Simulation summary

Formula; Space group; Case; Functional; Remark; Result
Ti7Bi; I4/mmm; -1.5% biaxial strain in the (110) plane; MACE-MPA-0 (machine-learned potential); -; volume 18 Å³ per atom
Mg2Sc2MnS6; C2/m; -; MACE-MPA-0 (machine-learned potential); without LO-TO splitting; highest zone-center phonon 305 cm⁻¹
FeRh4AuGa2; P4/mmm; -1.5% biaxial strain in the (001) plane; LDA; -; "energy relative to the unstrained cell 2.839 meV/atom; mean in-plane stress, positive in tension -2.402 GPa"
WGaCl6; F-43m; -; SOGGA; -; volume 26 Å³ per atom